| formula | system | functional | remark | Pd 3d5/2 BE (vs. EF, one-point calibration to experiment) [eV] | binding energy offset of the palladium 3d5/2 photoemission peak from the substrate's own peak [eV] | initial-state component of the Pd 3d5/2 binding energy shift with respect to the substrate line [eV] | final-state component of the Pd 3d5/2 CLS (referenced to the substrate line) [eV] |
|---|---|---|---|---|---|---|---|
| bare Pd(111) | surface Pd atom (bonded to 9 Pd, and to W of the adsorbate; 0.1 Å above the adsorbate-free surface's top heavy atom; one of 2 alike) beside the adsorbed product of the step WCl5 → WCl4* + Cl*, coverage 0.95 per nm² | r2SCAN ΔSCF on r2SCAN+rVV10 geometries | its lab check passed, but had no case like this; the product may have lower forms | 335.03 | -0.05 | -0.41 | 0.36 |